DFT results

Formula, Space group, Case, Theory, Remark, Result, lab value
BaSnS2 (barium tin sulfide), -, "film with its surfaces parallel to the (010) planes, thickness ~12 Å, Pb replacing the outermost Ba atoms", r2SCAN+rVV10, -, electron affinity 3.05 eV, -
CoNiSi4 (cobalt nickel silicide), P4/mmm, "neutral vacancy on the cobalt sublattice (VCo), 24-atom supercell at -1% equibiaxial strain parallel to (001), pure elements as reservoirs", DFT-PBEsol, -, defect formation energy 3.20 eV, -
BN, Fmm2, "neutral B vacancy, 24-atom cell, N-rich", SevenNet-l3i5 (machine-learned potential), doubtful: it includes the strain energy of another functional's geometry, defect formation energy 7.48 eV, -
Fe-Ni compound Fe4Ni, I4/m, "(1 1 0) surface plane, slab thickness = 9.0 Å", DFT-PBE, -, mean distance to the nearest neighbour 2.437 Å; distance between the film's outermost nuclei 7.926 Å; shortest distance between two atoms 2.417 Å, -
(1 1 0) chalcopyrite ZnSiP2 surface, I-42d, slab thickness = 3.8 Å, HSE06@PBE, -, calculated smallest direct gap 2.303 eV, "bulk ZnSiP2 (I-42d): smallest direct gap = 3.03 eV (80 K, thermoreflection)"
MnFeNi, P3m1, "(11-20) surface, 4.9 Å film", DFT (LDA), doubtful, density of states within about 0.2 eV of the Fermi level 1.736 states/eV per atom, -
HfNbC2 (hafnium niobium carbide), P4/mmm, "(1 1 0) surface plane, slab thickness = 4.6 Å", DFT-PBE, -, work function 3.17 eV, -
ordered PtSSe0.5Te0.5, P3m1, "2D form, 2-layer", PBE+D3(BJ), -, cleavage energy 0.78 J/m², -
Sc3InN4, C2/m, "(010) surface, 6.4 Å film", DFT-PBEsol, -, mean distance to the nearest neighbour 2.081 Å; distance between the film's outermost nuclei 4.773 Å; shortest distance between two atoms 2.034 Å, -
K2Se3 (potassium selenide), Cc, "neutral selenium interstitial (Se_i), 30-atom simulation cell, K-rich chemical potentials", SCAN, doubtful: it includes the strain energy of another functional's geometry, defect formation energy 2.24 eV, -
(1 0 0) Hf4CN2 surface, I4/mmm, slab thickness = 4.5 Å, DFT (LDA), -, density of states within about 0.2 eV of the Fermi level 0.342 states/eV per atom, -
ordered Na0.25Li1.75O, P-43m, -, DFT (LDA), -, energy of formation -1.96 eV per atom, -
ZrMoN2 (zirconium molybdenum nitride), P-6m2, "(11-20) surface plane, slab thickness = 6.0 Å", DFT-PBE, doubtful: it includes the strain energy of another functional's geometry, surface energy 1.62 J/m², -
Nb, -, -, AM05, -, density of states within about 0.4 eV of the Fermi level 1.329 states/eV per atom, -
Bi2Te3 (bismuth telluride), R-3m, "2D form, 2-layer", PBE0@PBE, -, electron affinity 4.02 eV, Bi2Te3 (R-3m): electron affinity = 5.2 eV
CuAlTe2 (copper aluminum telluride), R-3m, "substitutional cadmium on the copper site (CdCu), site fraction 1/7", MACE-MPA-0 (machine-learned potential), -, substitution energy -0.32 eV, -
(0 0 1) monoclinic Co3Se4 surface, -, slab thickness = 5.3 Å, DFT (LDA), doubtful: it includes the strain energy of another functional's geometry, surface energy 1.16 J/m², -
La-Au compound LaAu, Pm-3m, "(1 1 0) surface plane, slab thickness = 5.3 Å", RPBE, -, work function 2.57 eV, -
HfZrSi2O8, I-4m2, -, SevenNet-l3i5 (machine-learned potential), -, energy of formation -3.14 eV per atom, -
Ca16SCl31, R3m, -, PBE+D3(BJ), -, lattice constant a 16.75 Å; lattice constant c 15.41 Å, -
RuVO4 (ruthenium vanadium oxide), P2_1/c, "(0 1 0) surface plane, slab thickness = 4.8 Å", DFT-PBEsol, -, density of states within about 0.2 eV of the Fermi level 0.714 states/eV per atom, -
YSc2In2N5 (yttrium scandium indium nitride), Imm2, -, DFT-r2SCAN, -, energy of formation -1.19 eV per atom, -
NbSe2 (niobium selenide), P6_3/mmc, "2D form, 1-layer-thick film", PBE+D3(BJ), -, energy of formation -0.73 eV per atom, -
wurtzite ZnSe, P63mc, "(10-10) surface, 6.9 Å film", DFT-PBEsol, -, calculated band gap 1.85 eV, "bulk ZnSe (wurtzite, P63mc): band gap = 2.83 eV"
BiSb3Se4Te2, -, 2D form, DFT-HSE06, -, calculated widest gap near the Fermi level 1.289 eV; calculated gap between filled and empty levels 1.289 eV, -
ordered Sn0.1Si0.9, Cm, "neutral tin antisite on the silicon site (SnSi) (site 1 of 9), 30-atom supercell", PBE0, -, calculated widest gap near the Fermi level 1.146 eV; calculated gap between filled and empty levels 1.146 eV, -
rock-salt KCl, Fm-3m, "(001) surface, 15.6 Å film", DFT-PBEsol, -, mean distance to the nearest neighbour 3.103 Å; distance between the film's outermost nuclei 12.50 Å; shortest distance between two atoms 3.089 Å, -
Ir-Rh compound Ir3Rh, C2/m, "(0 1 0) surface plane, slab thickness = 5.4 Å", DFT (LDA), doubtful: it includes the strain energy of another functional's geometry, surface energy 3.93 J/m², -
Ge2Al2Se5, P-3m1, "sheet, 2 layers", DFT-r2SCAN, doubtful: the gap is so narrow that the bands may be crossed or inverted, calculated smallest direct gap 1.025 eV, -
CsTiICl2, P4/mmm, -, SevenNet-l3i5 (machine-learned potential), -, shear modulus (Hill average) 14.07 GPa; Young's modulus (Hill average) 35.66 GPa; highest zone-centre vibration of the computed cell 180.5 cm⁻¹, -
RhF3, R-3c, "O substituting for F, 16.7% O", vdW-DF-cx, -, net spin moment of the cell 1 μB; largest spin moment on one atom 0.434 μB, -
Bi2SSeTe, R3m, -, SevenNet-l3i5+D3(BJ) (machine-learned potential), -, shear modulus (Hill average) 17.08 GPa; Young's modulus (Hill average) 44.42 GPa; elastic constant C11 71.23 GPa; elastic constant C12 29.68 GPa; elastic constant C13 27.87 GPa; elastic constant C33 38.42 GPa, -